Simulation summary

compound	symmetry	system	method	E_surf [J/m^2]
Ti2CN	R-3m	(11-20) surface, 6.0 Å film	r²SCAN+D3(BJ)-ATM	3.68